{"compound": "GaP", "system": "Cl-for-P substitution, charge state 0, optimized geometry with off-center Cl, 1E20 defects/cc", "method": "r2SCAN + T-matrix and Boltzmann transport", "remark": "this method missed its lab check; rough, as an atom is too loosely held to be harmonic", "κ_L (300 K, defect mass perturbation only) [W m-1 K-1]": 103, "κ_lat at room temperature with the defect modeled as a pure force-constant perturbation [W m-1 K-1]": 24.0}
{"compound": "AlSb", "system": "Fe in an interstitial position, 1 × 10^20 defects per cm^3, each with charge +1 and 3 unpaired electrons, no phonon scattering by free carriers", "method": "PBEsol (partly with r2SCAN force constants) + T-matrix and Boltzmann transport", "remark": "the same calculation in r2SCAN missed its lab check on dopants that give free carriers; the defect's scattering is probably a little low; leaves out scattering by the defect's spin or reorientation; sensitive to a small gap between the defect's levels", "lattice thermal conductivity at room temperature with defect scattering from force-constant changes only (defect mass neglected) [W m-1 K-1]": 26.1}
{"compound": "monoclinic Ga2O3", "system": "Ba-for-Ga substitution, Ga lattice site with tetrahedral coordination, defect charge -1, mean over crystal directions, ignoring scattering by mobile carriers", "method": "HSE06 (partly with r2SCAN force constants) + T-matrix and Boltzmann transport", "remark": "the same calculation in r2SCAN missed its lab check on dopants that give free carriers; the defect's scattering is probably a little low", "lattice heat conductivity for 1 × 10¹⁷ defects per cubic centimetre at room temperature [W m-1 K-1]": 16.2, "lattice thermal conductivity κ_L (300 K, 1e18 defects/cm³) [W m-1 K-1]": 16.0, "phonon contribution to the thermal conductivity at room temperature with 1 × 10¹⁹ defects per cm³ [W m-1 K-1]": 14.5, "lattice thermal conductivity (LTC) with 1 × 10^20 defects/cm^3 at room temperature [W m-1 K-1]": 9.77, "κ_ph (T = 300 K, n_def = 1 × 10²¹ cm⁻³) [W m-1 K-1]": 4.28}
{"compound": "GaN", "system": "Fe in an interstitial position, 1 × 10^20 defects per cm^3, each with charge +1 and 3 unpaired electrons, no phonon scattering by free carriers", "method": "HSE06 (partly with r2SCAN force constants) + T-matrix and Boltzmann transport", "remark": "the same calculation in r2SCAN missed its lab check on dopants that give free carriers; the defect's scattering is probably a little low; leaves out scattering by the defect's spin or reorientation", "κ_L (⊥ c, 300 K) [W m-1 K-1]": 118, "lattice contribution to the thermal conductivity in the c direction at room temperature [W m-1 K-1]": 106}
{"compound": "ZnInGaO4", "space_group": "R3m", "system": "interstitial Al, ordered model, charge +3, no free-carrier scattering, averaged over directions", "method": "r2SCAN + T-matrix and Boltzmann transport", "remark": "this method missed its lab check on dopants that give free carriers; the defect's scattering is probably a little low; the real, disordered material conducts heat much less well", "lattice heat conductivity for 1 × 10¹⁷ defects per cubic centimetre at room temperature [W m-1 K-1]": 24.0, "lattice thermal conductivity κ_L (300 K, 1e18 defects/cm³) [W m-1 K-1]": 23.7, "phonon contribution to the thermal conductivity at room temperature with 1 × 10¹⁹ defects per cm³ [W m-1 K-1]": 21.9, "lattice thermal conductivity (LTC) with 1 × 10^20 defects/cm^3 at room temperature [W m-1 K-1]": 14.9, "κ_ph (T = 300 K, n_def = 1 × 10²¹ cm⁻³) [W m-1 K-1]": 6.89}
{"compound": "beta-Si3N4", "space_group": "P63/m", "system": "Cd on Si's site, charge -2, no free-carrier scattering, 1e20 defects/cm³, averaged over directions", "method": "PBEsol (partly with r2SCAN force constants) + T-matrix and Boltzmann transport", "remark": "the same calculation in r2SCAN missed its lab check on dopants that give free carriers; this method makes the pure crystal's conductivity far too high", "κ_L (300 K, defect mass perturbation only) [W m-1 K-1]": 75.5}
{"compound": "AlN", "system": "Ni-for-Al substitution, q = -2, spin 1/2, defects at 1×10²⁶ m⁻³, phonon-electron scattering omitted, mean over crystal directions", "method": "PBEsol (partly with r2SCAN force constants) + T-matrix and Boltzmann transport", "remark": "the same calculation in r2SCAN missed its lab check on dopants that give free carriers; the defect's scattering is probably a little low; leaves out scattering by the defect's spin or reorientation; sensitive to a small gap between the defect's levels", "κ_lat at room temperature with the defect modeled as a pure force-constant perturbation [W m-1 K-1]": 136}
{"compound": "C", "space_group": "Fd-3m", "system": "Bi on C's site, neutral, 1 unpaired electron, 1e20 defects/cm³", "method": "r2SCAN + T-matrix and Boltzmann transport", "remark": "this method missed its lab check; leaves out scattering by the defect's spin or reorientation", "lattice thermal conductivity at room temperature with a boundary scattering length of 20 nm [W m-1 K-1]": 59.7, "lattice thermal conductivity at room temperature with a boundary scattering length of 100 nm [W m-1 K-1]": 152, "lattice thermal conductivity at room temperature with a boundary scattering length of 1000 nm [W m-1 K-1]": 259}
{"compound": "4H-SiC", "space_group": "P63mc", "system": "Al on C's site, 4H polytype, hexagonal (h) C site, charge +4, 1 unpaired electron, Al relaxed off the site, like an interstitial beside a vacancy, no free-carrier scattering, 1e20 defects/cm³, averaged over directions", "method": "r2SCAN + T-matrix and Boltzmann transport", "remark": "this method missed its lab check on dopants that give free carriers; the defect's scattering is probably a little low; leaves out scattering by the defect's spin or reorientation; rough, as its electronic state depends on the k-points", "lattice thermal conductivity at room temperature with a boundary scattering length of 20 nm [W m-1 K-1]": 20.3, "lattice thermal conductivity at room temperature with a boundary scattering length of 100 nm [W m-1 K-1]": 36.6, "lattice thermal conductivity at room temperature with a boundary scattering length of 1000 nm [W m-1 K-1]": 57.4}
{"compound": "cubic BAs", "space_group": "F-43m, cubic", "system": "Hf-for-B substitution, q = -1, off-site relaxation to a geometry resembling Hf_i + neighboring vacancy, w/o free-carrier scattering", "method": "HSE06 (partly with r2SCAN force constants) + T-matrix and Boltzmann transport", "remark": "the same calculation in r2SCAN missed its lab check on dopants that give free carriers; may not be converged in the phonon mesh; rough, as it's largely extrapolated to long waves; rough, as its electronic state depends on the k-points; rough, as a distortion around the defect is nearly unstable", "κ_ph (T = 300 K, n_def = 1 × 10²¹ cm⁻³) [W m-1 K-1]": 13.8}
{"compound": "cubic BN", "system": "Fe-for-B substitution, 1 × 10^20 defects per cm^3, each with charge -1 and 4 unpaired electrons, no phonon scattering by free carriers", "method": "r2SCAN + T-matrix and Boltzmann transport", "remark": "this method missed its lab check on dopants that give free carriers; leaves out scattering by the defect's spin or reorientation", "κ_L (300 K, defect mass perturbation only) [W m-1 K-1]": 379}
{"compound": "InN", "system": "Mo-for-In substitution, direction-averaged, q = +3, n_def = 1e20 cm⁻³, carrier-phonon scattering not included", "method": "HSE06 (partly with r2SCAN force constants) + T-matrix and Boltzmann transport", "remark": "the same calculation in r2SCAN missed its lab check on dopants that give free carriers; the defect's scattering is probably a little low; the change in the bonds probably reaches beyond the atoms calculated; from a small supercell, whose images affect the defect strongly", "lattice thermal conductivity at room temperature with a boundary scattering length of 20 nm [W m-1 K-1]": 8.72, "lattice thermal conductivity at room temperature with a boundary scattering length of 100 nm [W m-1 K-1]": 17.3, "lattice thermal conductivity at room temperature with a boundary scattering length of 1000 nm [W m-1 K-1]": 32.6}